DD-r²SCAN run on 3C-SiC (space group F-43m), interstitial N, net spin 1 μB at charge 0 and 0 μB at charge -1 finished: (0/1−) CTL above the VBM = 2.41 eV, (0/1−) CTL below the CBM = 0.19 eV